Crystal & Space group & Theory & Remark & Highest Γ-point phonon frequency [1/cm] \\
\hline
Ba$_2$BiZrO$_6$ & No. 2 & DFT (r2SCAN) & has imaginary modes; without LO-TO splitting & 702 \\
RbBe$_2$(BO$_3$)F$_2$ & No. 155 & DFT (r2SCAN) & without LO-TO splitting & 1305 \\